[DFT-r2SCAN] Zn₂GeO₄ [Pmn2₁]: calculated density = 4.78 g/cm^3, cohesive energy = 4.31 eV atom⁻¹ [experiment: Zn2GeO4 (hexagonal, R-3): density 4.82 g/cm³]
[r2SCAN+rVV10] CsSbTe2Se2 [P-1]: calculated density = 5.02 g/cm^3, decomposition energy (negative if stable) = 57 meV/atom, cohesive energy = 2.82 eV atom⁻¹
[DFT-r2SCAN] Be₂Si₈C₉ [P3m1]: calculated density = 3.10 g/cm^3, decomposition energy (negative if stable) = 74 meV/atom, cohesive energy = 6.20 eV atom⁻¹
[DFT-r2SCAN] Ta₃VRe₄ [Im-3m]: calculated density = 17.80 g/cm^3, decomposition energy (negative if stable) = 43 meV/atom, cohesive energy = 7.68 eV atom⁻¹, DOS at the Fermi level = 0.24 per eV per atom
[DFT-r2SCAN] UCo [I2₁3]: calculated density = 16.10 g/cm^3, decomposition energy (negative if stable) = -66 meV/atom, cohesive energy = 5.22 eV atom⁻¹, DOS at the Fermi level = 0.84 per eV per atom [experiment: density 15.37 g/cm³ (body-centered cubic)]
[DFT-r2SCAN] Cd3As2 [P-4m2], no spin: calculated density = 6.27 g/cm^3, cohesive energy = 1.90 eV atom⁻¹, DOS at the Fermi level = 0.077 per eV per atom [experiment: Cd3As2 (I41/acd): density 6.21 g/cm³ (300 K)]
[DFT-r2SCAN] La₃AlTiTe₇ [P6₃]: calculated density = 5.95 g/cm^3, decomposition energy (negative if stable) = -6 meV/atom, cohesive energy = 4.45 eV atom⁻¹
[DFT-r2SCAN] MgSnVO₃F₃ [Pmn2₁]: calculated density = 4.86 g/cm^3, decomposition energy (negative if stable) = 27 meV/atom, cohesive energy = 5.18 eV atom⁻¹
[r2SCAN+rVV10] RuIr₄Te₆Se₄ [C2/m]: calculated density = 9.62 g/cm^3, decomposition energy (negative if stable) = 38 meV/atom, cohesive energy = 4.56 eV atom⁻¹
[DFT-r2SCAN] Mg₂NiZnGeSi [Pmm2]: calculated density = 4.70 g/cm^3, decomposition energy (negative if stable) = 125 meV/atom, DOS at the Fermi level = 0.30 per eV per atom
[DFT-r2SCAN] V₃Os₅CuGe [R3m]: calculated density = 15.33 g/cm^3, cohesive energy = 6.41 eV atom⁻¹, DOS at the Fermi level = 0.27 per eV per atom
[DFT-r2SCAN] LuCuZnAs₂ [P3m1]: calculated density = 8.00 g/cm^3, decomposition energy (negative if stable) = 25 meV/atom, cohesive energy = 3.83 eV atom⁻¹
[r2SCAN+U] ZnNi₃O₂(SeO₃)₂ [R-3m]: calculated density = 5.20 g/cm^3, decomposition energy (negative if stable) = 97 meV/atom
[r2SCAN+rVV10] Sr9Mg4AgBi9 [Pmc21]: calculated density = 6.14 g/cm^3, decomposition energy (negative if stable) = 5 meV/atom, cohesive energy = 3.14 eV atom⁻¹
[r2SCAN+rVV10] CsLiBe₂I₄Br₂ [P1]: calculated density = 4.10 g/cm^3, cohesive energy = 3.07 eV atom⁻¹
[r2SCAN+U] Nd₂WO₆ [C2/c]: calculated density = 7.49 g/cm^3, decomposition energy (negative if stable) = -40 meV/atom [experiment: density 7.55 g/cm³ (monoclinic, scheelite-related, single crystal, X-ray density, X-ray diffraction)]
[DFT-r2SCAN] Sc₆ZrTe₉ [P-31m]: calculated density = 5.58 g/cm^3, decomposition energy (negative if stable) = 75 meV/atom, cohesive energy = 4.47 eV atom⁻¹, DOS at the Fermi level = 0.57 per eV per atom
[DFT-r2SCAN] YTaNb₂O₆ [Amm2]: calculated density = 7.18 g/cm^3, decomposition energy (negative if stable) = 38 meV/atom, cohesive energy = 7.19 eV atom⁻¹
[r2SCAN+rVV10] YIr₃B [Pm-3m]: calculated density = 15.30 g/cm^3, decomposition energy (negative if stable) = 43 meV/atom, cohesive energy = 7.36 eV atom⁻¹, DOS at the Fermi level = 0.46 per eV per atom
[DFT-r2SCAN] Mg₆ZnBe₅Si₆O₂₄ [P1]: calculated density = 2.98 g/cm^3, decomposition energy (negative if stable) = 37 meV/atom, cohesive energy = 5.95 eV atom⁻¹
[DFT-r2SCAN] LaNb3O6 [P6322], no spin: calculated density = 6.26 g/cm^3, cohesive energy = 7.00 eV atom⁻¹
[DFT-r2SCAN] CoBe₆B₂ [P-62m]: calculated density = 3.21 g/cm^3, cohesive energy = 4.25 eV atom⁻¹, DOS at the Fermi level = 0.20 per eV per atom
[r2SCAN+rVV10] SiSe₂ [I-42d]: calculated density = 4.03 g/cm^3, decomposition energy (negative if stable) = -500 meV/atom, cohesive energy = 3.91 eV atom⁻¹ [experiment: SiSe2 (phase not stated): density 3.665 g/cm³, cohesive energy 3.61 eV per atom (heats of formation)]
[rev-vdW-DF2] K₂CaPb(CO₃)₂F₂ [Pmm2]: calculated density = 3.72 g/cm^3